| compound | system | theory | remark | shortest bond from adsorbate Se to surface Rh [Å] |
|---|---|---|---|---|
| H2Se adsorbed on bare Rh(111) | coverage 1.01 per nm², intact | RPBE | at best metastable, as a reacted form is lower in r2SCAN+rVV10 | 2.46 |